Calculated properties

added Zn atom in a-Ga₂O₃, net charge +2, mean of the cells / HSE06 on r2SCAN geometries (remark: not checked against measurements; a learned potential made the glass) / barrier for 10 Å migration out of its deepest site: 2.79 eV
Zr interstitial in hydrogenated amorphous silicon nitride (a-SiN:H, 20 at.% H), net charge 0, mean of the cells / PBEsol on r2SCAN geometries (remark: not checked against measurements; the glass is a bond-switching model; a lower path may be missing; a saddle is unconfirmed; the guest binds to a flaw of the glass in some cells) / barrier for 10 Å migration out of its deepest site: 4.75 eV
extra Mn atom in OSG (SiCOH) in which one quarter of the bridges are CH₂, net charge 0, mean of the cells / HSE06 on r2SCAN geometries (remark: not checked against measurements; the glass is a bond-switching model; a lower path may be missing) / barrier for 10 Å migration out of its deepest site: 2.48 eV
added Ni atom in a-Al₃O₃N, net charge +1, mean of the cells / DD-PBE0 on r2SCAN geometries (remark: not checked against measurements; a learned potential made the glass; a lower path may be missing; the glass settles at the lowest site, which raises the barrier) / barrier for 10 Å migration out of its deepest site: 2.07 eV